compound  system  method  remark  common logarithm of the rate constant in s⁻¹ for the adsorbed reactant to cross the barrier at 800 °C
otherwise H-covered Si(110)  reaction Ge2H6(g) → Ge2H5* + H* (dissociative adsorption) at two top atoms that surface each other across a trough (bare Si and bare Si), 1.25 nm² cell  transition-state theory on r²SCAN+rVV10  this method missed its lab check on barriers; a barrierless path may exist  12.1